Computed values

| crystal | space group | theory | volume per atom [Å³/atom] |
|---|---|---|---|
| Li$_2$YCuP$_2$ | P3m1 | DFT (r2SCAN) | 15.3 |
| CuPt2O3 | Ama2 | DFT (r2SCAN) | 12.2 |
| Mn2AgAl | P4/mmm | DFT (r2SCAN) | 15.4 |
| MgSnP2 | P-4m2 | r²SCAN+rVV10 | 24.6 |